We ran r2SCAN on La2Th2O4Te3 (space group I4/mmm) and found that its formation energy per atom is -3.08 eV atom⁻¹.

We ran r2SCAN on CaLa2S4 (space group I-42d) and found that its formation energy per atom is -2.49 eV atom⁻¹.

We ran r2SCAN on InGa (space group P4/mmm) (spin-restricted) and found that its formation energy per atom is 0.11 eV atom⁻¹.

When BaP2TeO8 (space group C2/m) is calculated with r2SCAN, the formation energy per atom is -2.28 eV atom⁻¹.

When Na2NbVN4 (space group P4mm) is calculated with r2SCAN, the formation energy per atom is -0.90 eV atom⁻¹.

When Cs4MoO5 (space group C2) is calculated with r2SCAN, the formation energy per atom is -1.98 eV atom⁻¹.

We ran r²SCAN+rVV10 on MgAl2GeSb4 (space group I-4) and found that its formation energy per atom is -0.15 eV atom⁻¹.

When CaBrCl (space group Pbca) is calculated with r²SCAN+rVV10, the formation energy per atom is -2.56 eV atom⁻¹.

When cubic SrCl2 is calculated with r²SCAN+D3, the formation energy per atom is -2.93 eV atom⁻¹. In the lab, it shows a formation enthalpy of -828.4 kJ/mol (298 K).

We ran r²SCAN+rVV10 on B1 LaSe and found that its formation energy per atom is -2.27 eV atom⁻¹. Experimentally, it has a formation enthalpy of -405 kJ/mol, or -2.099 eV/atom (cubic, 298 K).

We ran optB88-vdW on ThTe3 (space group P21/m) and found that its formation energy per atom is -0.99 eV atom⁻¹.

When Zr3Cd2 (space group I4/mmm) is calculated with PBEsol, the formation energy per atom is -0.15 eV atom⁻¹.